Calculated properties

| Crystal | Space group | System | Theory | Result | measured |
|---|---|---|---|---|---|
| Cr$_{4}$KP$_{4}$Sr$_{2}$ | I4mm | - | r2SCAN+rVV10 | cell volume per atom 22.5 Å³/atom | - |
| Ca$_{3}$CsO | P4mm | - | r2SCAN meta-GGA | formation enthalpy -1.20 eV/atom | - |
| Te$_{36}$Zr$_{19}$ | P-3m1 | - | r2SCAN meta-GGA | formation enthalpy -1.05 eV/atom | - |
| PbScIn9Hf(BO3)12 | P3 | - | r2SCAN meta-GGA | modulus of rigidity (G) 66 GPa; elastic modulus 173 GPa | - |
| Ba$_{4}$O$_{12}$W$_{3}$ | R-3m | - | r2SCAN+rVV10 | max. atomic moment 0.49 μB; magnetic polarization J 0.00 T; unsigned degree of spin polarisation at E$_{F}$ 0.00 %; energetic preference for ferromagnetism over the lowest-lying alternative ordering -19 meV per magnetic atom | - |
| AlMn$_{2}$O$_{6}$ | Cmmm | - | r2SCAN meta-GGA | density ρ 4.73 g/cm^3; energy relative to competing phases 84 meV atom⁻¹; E$_{coh}$ 5.19 eV/atom; density of states at the Fermi level 0.31 per eV per atom | - |
| O$_{4}$TaV | P2/c | (010) slab | r2SCAN+rVV10 | surface formation energy 1.53 J m⁻² | - |
| Ba$_{31}$BrHO$_{31}$ | Cm | - | PBE0 | theoretical energy gap 4.20 eV | - |
| RbNi12CuZn9Sb2 | P4mm | - | r2SCAN meta-GGA | elongation ratio of the Wulff shape 1; flatness of the Wulff construction 4.49; fractional area of the dominant set of symmetry-equivalent faces on the Wulff polyhedron 69 %; Wulff-shape surface energy Σγ_hkl A$_{hkl}$/ΣA_hkl 0.66 J m⁻²; ΔE$_{f}$ (5 nm particle) -0.125 eV/atom; equilibrium crystal shape (ECS) sphericity Ψ 0.65 | - |
| BiLiSe$_{2}$ | Fd-3m | - | r2SCAN+rVV10 | modulus of rigidity (G) 26 GPa; elastic modulus 64 GPa | - |
| Cu2SiTeSe2 | Cc | - | r2SCAN+rVV10 | cell volume per atom 22.1 Å³/atom | - |
| Ba$_{3}$Bi$_{7}$Pt$_{2}$ | P2/m | (10-1) slab | r2SCAN+rVV10 | surface formation energy 0.55 J m⁻² | - |
| Al$_{2}$Se$_{3}$ | Imm2 | - | HSE06 hybrid DFT | theoretical energy gap 2.45 eV | Al2Se3 (wurtzite, P63mc): band gap = 3.1 eV (298 K) |
| Al5CO4N | P3 | - | r2SCAN meta-GGA | formation enthalpy -2.37 eV/atom | - |
| Bi$_{6}$Hf$_{2}$O$_{18}$Rb$_{7}$Sc | P-31m | - | r2SCAN meta-GGA | fractional area of the dominant set of symmetry-equivalent faces on the Wulff polyhedron 60 %; elongation ratio of the Wulff shape 1; ΔE$_{f}$ (5 nm particle) -1.926 eV/atom | - |
| AlAu | P2$_{1}$/c | - | r2SCAN meta-GGA | theoretical energy gap 0.00 eV | AlAu (phase not stated): band gap = 0 eV (metallic, no gap) |
| Na2CdSiO4 | Pc | - | HSE06 hybrid DFT | theoretical minimum vertical gap between the valence and conduction bands 4.28 eV | - |
| Zr2CI2 | P-3m1 | - | r2SCAN+rVV10 | incompressibility 52 GPa | - |
| GaLuO$_{4}$Zn | P4$_{1}$22 | (110) slab | r2SCAN meta-GGA | ionization energy 5.62 eV | - |
| B$_{8}$Hg$_{2}$Sc$_{5}$ | P-3m1 | (0001) slab, slab: large | r2SCAN meta-GGA | O adsorption energy (r2SCAN) 1.63 eV | - |
| Li10RhIrPd8In12 | F-43m | - | r2SCAN+rVV10 | incompressibility 92 GPa | - |
| double perovskite Ba$_{2}$InO$_{6}$Sb | - | - | r2SCAN meta-GGA | density ρ 7.08 g/cm^3; energy relative to competing phases -73 meV atom⁻¹; E$_{coh}$ 5.02 eV/atom | Ba2InO6Sb (tetragonal): density = 7.33 g/cm³ |
| Ca15PbHfO3(SeO3)15 | P1 | - | DFT (PBEsol) | total magnetic moment per atom 0.00 μB/atom | - |
| MnIr4Ga3 | Im-3m | - | r2SCAN meta-GGA | max. atomic moment 3.81 μB; magnetic polarization J 0.00 T; unsigned degree of spin polarisation at E$_{F}$ 0.00 %; energetic preference for ferromagnetism over the lowest-lying alternative ordering -100 meV per magnetic atom | - |